Calculated properties

W2MoCrN4 (tungsten molybdenum chromium nitride) (#164) (+0.75% uniaxial strain parallel to [11-20]) was studied in DFT (PBEsol) (remark: doubtful), where its calculated bandgap energy equals 0.00 eV.